{"formula": "clean (110) surface of molybdenum", "case": "reaction Si(OH)(OtBu)3 → Si(OtBu)3* + OH* (Si(OH)(OtBu)3 = tris(tert-butoxy)(hydroxy)silane) at a full inhibitor layer of butanethiol (bound by BuSH → C4H9S* + ½ H2; 5.9 per nm²), less one molecule per cell,, cell footprint 1.54 nm², gas pressure set to 10 Pa", "xc": "transition-state theory on rev-vdW-DF2//r2SCAN+rVV10", "remark": "not checked against measurements; a structure isn't fully relaxed; a surface atom is drawn up, over an unknown barrier; from a constrained structure, not a true saddle; with estimated vibrations", "activation energy of the reaction from the adsorbed state, from the local Arrhenius slope at 250 °C [eV]": 7.59, "log10(k/s⁻¹) from the adsorbed state at 250 °C": -60.9, "log10 of the probability of reaction per gas-surface collision at 250 °C": -75.1}
{"formula": "OH-terminated amorphous HfO2 (6.7 OH nm⁻²)", "case": "MoO2Cl2 adsorbed on a full inhibitor layer of acetic acid (bound by AcOH + OH* → C2H3O2* + H2O; 6.7 per nm²), less one molecule per cell,, cell footprint 1.19 nm²", "xc": "r2SCAN+rVV10", "remark": "a state may have taken a lower form of the layer; one patch of a glass that a learned potential made; the reference layer relaxed to a lower form", "closest Cl···H contact, Cl of the molecule to H of the surface [angstrom]": 2.27, "minimum Mo(molecule)–O(inhibitor) distance [angstrom]": 2.13, "Δz of the precursor's Mo from the undisturbed layer's top heavy atom, positive above it [angstrom]": 0.2, "Bader charge of the adsorbate [e]": -0.11}
{"formula": "W(110) with a (2×1) array of threefold-coordinated O adatoms at a coverage of 0.5 ML", "case": "reaction Hf(NMe2)4 → C8H23HfN4* + H* (by C-H scission, on the surface's metal atoms; Hf(NMe2)4 = tetrakis(dimethylamido)hafnium) at a full inhibitor layer of aniline (bound by aniline → C6H6N* + ½ H2; 3.5 per nm²), less one molecule per cell,, cell footprint 1.70 nm², gas pressure set to 10 Pa", "xc": "transition-state theory on rev-vdW-DF2//r2SCAN+rVV10", "remark": "not checked against measurements; a product has no bond to the surface, and might desorb; assumes that the H is carried off; with estimated vibrations", "log₁₀ of the net reaction rate per surface site (s⁻¹) at 150 °C, side reactions ignored": -3.0, "log₁₀ of the net reaction rate per surface site (s⁻¹) at 250 °C, side reactions ignored": -3.8, "log₁₀ of the net reaction rate per surface site (s⁻¹) at 350 °C, side reactions ignored": -4.3}
{"formula": "clean TiC(100)", "case": "reaction Ru(EtCp)2 → C14H17Ru* + H* (by C-H scission; Ru(EtCp)2 = bis(ethylcyclopentadienyl)ruthenium) at a full inhibitor layer of butanethiol (bound by BuSH → C4H9S* + H*; 2.5 per nm²), cell footprint 1.21 nm²", "xc": "r2SCAN+rVV10", "remark": "not checked against measurements; an unconfirmed saddle", "energy of the transition state with respect to the separated reactants [eV]": 1.56, "transition-state energy relative to the adsorbed state [eV]": 2.59, "ΔE‡ shift of the TS level by the inhibitor (inhibited − uninhibited, best site on each) [eV]": 0.93}
{"formula": "NH2/NH-terminated amorphous Si3N4 (4.3 NH2/nm², 4.3 NH/nm²)", "case": "reaction [C7H5O2]* + MoO2Cl2 → Cl* + [C7H5O2]MoO2Cl at a full inhibitor layer of benzoic acid (bound by PhCOOH + NH2* → C7H5O2* + NH3; 4.3 per nm²), less one molecule per cell,, cell footprint 1.16 nm², gas pressure set to 10 Pa", "xc": "transition-state theory on optB88-vdW//r2SCAN+rVV10", "remark": "not checked against measurements; an unconfirmed saddle; its edge-sharing tetrahedra may be unusually reactive; one patch of a glass that a learned potential made; the slab has a lower form; with estimated vibrations", "log10(k/s⁻¹) from the adsorbed state at 400 °C": -2.4}
{"formula": "clean TiN(100)", "case": "reaction Mo(cht)(CO)3 → Mo(cht)(CO)2* + CO* (Mo(cht)(CO)3 = tricarbonyl(cycloheptatriene)molybdenum) at a full inhibitor layer of 3-hexyne (bound by hexyne → C6H9* + ½ H2; 2.8 per nm²), cell footprint 1.78 nm², gas pressure set to 10 Pa", "xc": "transition-state theory on r2SCAN+rVV10", "remark": "not checked against measurements; from a constrained structure, not a true saddle; with estimated vibrations", "log10(A / s⁻¹) for the reaction from the adsorbed state at 250 °C": 10.8, "log10(k/s⁻¹) from the adsorbed state at 250 °C": -6.2}
{"formula": "bare NiSi(010), in the setting Pnma, whose b is the shortest axis", "case": "reaction Hf(NEtMe)4 → HfC9H24N3* + C3H8N* (Hf(NEtMe)4 = tetrakis(ethylmethylamido)hafnium), 2.26 nm² cell", "xc": "r2SCAN+rVV10", "remark": "the slab has a lower form", "length of the new N-Si bond in the product (shortest of 3) [Å]": 1.78, "length of the new N-Si bond in the product (longest of 3) [Å]": 1.90}
{"formula": "bare Ir(111)", "case": "reaction Ru(EtCp)2 → Ru(EtCp)* + EtCp* (Ru(EtCp)2 = bis(ethylcyclopentadienyl)ruthenium) at a full inhibitor layer of aniline (bound by aniline → aniline*; 1.3 per nm²), less one molecule per cell,, 1.59 nm² cell", "xc": "rev-vdW-DF2//r2SCAN+rVV10", "remark": "not checked against measurements; from a constrained structure, not a true saddle", "energy of the transition state with respect to the separated reactants [eV]": -1.68, "ΔE‡ shift of the TS level by the inhibitor (inhibited − uninhibited, best site on each) [eV]": 0.24}
{"formula": "α-cristobalite SiO2(101) (Si-H coverage 4.9 nm⁻²)", "case": "(1-ethyl-1,4-cyclohexadiene)(ethylbenzene)ruthenium adsorbed, cell footprint 1.63 nm²", "xc": "HSE06-D3(BJ)//r2SCAN+rVV10", "remark": "not checked against measurements", "molecular adsorption energy (negative if bound) [eV]": -0.83}
{"formula": "bare a-Al2O3", "case": "reaction [C6H6N]* + Ru(tmm)(CO)3 → [C6H6N]Ru(tmm)(CO)2* + CO (Ru(tmm)(CO)3 = tricarbonyl(trimethylenemethane)ruthenium) at a full inhibitor layer of aniline (bound by aniline → C6H6N* + H*; 2.7 per nm²), less one molecule per cell,, cell footprint 1.11 nm², gas pressure set to 10 Pa", "xc": "transition-state theory on rev-vdW-DF2//r2SCAN+rVV10", "remark": "not checked against measurements; from a constrained structure, not a true saddle; one patch of a glass that a learned potential made; with estimated vibrations", "log₁₀ of the net reaction rate per surface site (s⁻¹) at 150 °C, side reactions ignored": -21.7, "log₁₀ of the net reaction rate per surface site (s⁻¹) at 250 °C, side reactions ignored": -17.5, "log₁₀ of the net reaction rate per surface site (s⁻¹) at 350 °C, side reactions ignored": -14.6}
{"formula": "amorphous MoO3 with 4.1 OH per nm² (a model of molybdenum's native oxide)", "case": "reaction C4H12NOSi* + H2O → C4H13NOSi + OH* at a full inhibitor layer of bis(dimethylamino)dimethylsilane (bound by SiMe2(NMe2)2 + H* → SiC4H12N* + C2H7N; 2.0 per nm²), 1.46 nm² cell", "xc": "r2SCAN+rVV10", "remark": "this method missed its lab check on layers' densities and losses; one patch of a glass that a learned potential made", "ΔE, separated reactants → separated products [eV]": 0.80}
{"formula": "amorphous WO3 with 4.1 OH/nm² (model of the native oxide on W)", "case": "reaction [C4H9O3P]H* + MoO2Cl2 → [C4H9O3P]MoO2Cl* + HCl at a full inhibitor layer of butylphosphonic acid (bound by BuPO3H2 + OH* → PC4H10O3* + H2O; 1.4 per nm²), cell footprint 1.46 nm², gas pressure set to 10 Pa", "xc": "transition-state theory on optB88-vdW//r2SCAN+rVV10", "remark": "not checked against measurements; one patch of a glass that a learned potential made; with estimated vibrations", "log₁₀ of the net reaction rate per surface site (s⁻¹) at 250 °C, side reactions ignored": 1.3, "log₁₀ of the net reaction rate per surface site (s⁻¹) at 400 °C, side reactions ignored": 0.8, "log₁₀ of the net reaction rate per surface site (s⁻¹) at 550 °C, side reactions ignored": 0.5}
{"formula": "clean (001) surface of C54-type TiSi2", "case": "reaction C2H3O2* + H2 → AcOH + H* at a full inhibitor layer of acetic acid (bound by AcOH → C2H3O2* + H*; 3.2 per nm²), cell footprint 1.57 nm²", "xc": "rev-vdW-DF2//r2SCAN+rVV10", "remark": "r2SCAN+rVV10 missed its lab check on layers' densities and losses; other bonds change too; the saddle covers only part of the step; the slab has a lower form", "transition-state energy relative to the adsorbed state [eV]": 0.89, "energy of the transition state with respect to the separated reactants [eV]": 0.79, "maximum barrier from a local minimum on the reaction path [eV]": 0.89}
{"formula": "hydroxylated m-ZrO2(-111) surface (4.5 bridging OH/nm²)", "case": "reaction O-H* + HfCl4 → O-HfCl3* + HCl at a full inhibitor layer of (dimethylamino)trimethylsilane (bound by SiMe3(NMe2) + H* → SiC3H9* + C2H7N; 3.0 per nm²), cell footprint 1.33 nm²", "xc": "ωB97M-V//r2SCAN+rVV10", "remark": "not checked against measurements; from a constrained structure, not a true saddle; the top may be a constrained point on the way into the layer", "energy of the transition state with respect to the separated reactants [eV]": 0.96, "ΔE‡ shift of the TS level by the inhibitor (inhibited − uninhibited, best site on each) [eV]": 3.37}
{"formula": "Si0.5Ge0.5(100):OH,H with OH on Si and H on Ge in each dimer, alternating sides along the row", "case": "reaction O-H* + MoCl5 → O-MoCl4* + HCl, cell footprint 1.22 nm², gas pressure set to 10 Pa", "xc": "transition-state theory on rev-vdW-DF2//r2SCAN+rVV10", "remark": "this method missed its lab check on sticking probabilities; one random arrangement of the alloy", "activation energy of the reaction from the adsorbed state, from the local Arrhenius slope at 250 °C [eV]": 0.53, "log10(k/s⁻¹) from the adsorbed state at 250 °C": 7.2, "log10 of the reverse rate constant in s⁻¹ at 250 °C": 9.7, "log10 of the probability of reaction per gas-surface collision at 250 °C": 0.0}
{"formula": "wurtzite-structure (B4) CoO(0001) with 5.7 bridging OH per nm², standing in for the native oxide of cobalt", "case": "reaction Ru(tmm)(CO)3 → Ru(tmm)(CO)2* + CO (Ru(tmm)(CO)3 = tricarbonyl(trimethylenemethane)ruthenium) at a full inhibitor layer of aniline (bound by aniline + OH* → C6H6N* + H2O; 3.6 per nm²), less one molecule per cell,, cell footprint 1.40 nm²", "xc": "rev-vdW-DF2//r2SCAN+rVV10", "remark": "not checked against measurements; from a constrained structure, not a true saddle; this method nearly closes the oxide's gap", "energy of the transition state with respect to the separated reactants [eV]": 0.61, "transition-state energy relative to the adsorbed state [eV]": 1.19, "ΔE‡ shift of the TS level by the inhibitor (inhibited − uninhibited, best site on each) [eV]": -0.29}